DFT results

| Crystal | Symmetry | Case | Functional | Result | experiment |
|---|---|---|---|---|---|
| Zr3IrCuNiAl3 | P-6 | - | GGA-PBEsol | elastic constant C33 188.3 GPa; elastic constant C44 104.6 GPa; Poisson's ratio (Hill average) 0.292; longitudinal speed of sound in a polycrystal 5.719 km/s; transverse speed of sound in a polycrystal 3.102 km/s; elastic Debye temperature 406.4 K | - |
| PbCd3S4 | Cm, monoclinic | - | PET-OMAD-S (machine-learned potential) | shear modulus (Hill average) 12.69 GPa; Young's modulus (Hill average) 34.27 GPa; Poisson's ratio (Hill average) 0.350; longitudinal speed of sound in a polycrystal 3.155 km/s; transverse speed of sound in a polycrystal 1.515 km/s; elastic Debye temperature 172.8 K | - |
| CuInS2 | P-4m2, tetragonal | cell parameters taken from CuInSe2 | r2SCAN+D3(BJ)-ATM | calculated band gap 0.0 eV | unstrained CuInS2 (phase not stated): band gap = 1.45 eV (photocathode material) |
| MgHg3O4 | I4/mmm | - | GGA-PBEsol | volume 13 Å³/atom | - |
| TaRh2Cu | P4/mmm | - | r²SCAN | density of states within about 0.2 eV of the Fermi level 0.154 states/eV per atom; mean Fermi velocity 5.808 10⁵ m/s; Drude plasma energy (mean over directions) 3.339 eV; Drude plasma energy (in the basal plane) 3.469 eV; Drude plasma energy (along c) 3.061 eV; resistivity times mean free path, ρλ (mean over directions) 31.06 10⁻¹⁶ Ω m² | - |
| Sr2MgZn | P4/mmm | - | PBEsol+SOC | elastic constant C13 19.20 GPa; elastic constant C33 30.20 GPa; elastic constant C44 22.48 GPa; Poisson's ratio (Hill average) 0.244; longitudinal speed of sound in a polycrystal 3.531 km/s; transverse speed of sound in a polycrystal 2.054 km/s | - |
| SrNiGaGe2 | I4mm, tetragonal | - | r²SCAN | resistivity from phonons at 300 K (in the basal plane) 20.24 μΩ cm; resistivity from phonons at 300 K (along c) 15.80 μΩ cm; electron-phonon coupling constant λ 0.310; electrons' mean free path at 300 K 11.29 nm | - |
| Sn5Ge4Si | R3m, rhombohedral | - | rSCAN | volume 29 Å³/atom | - |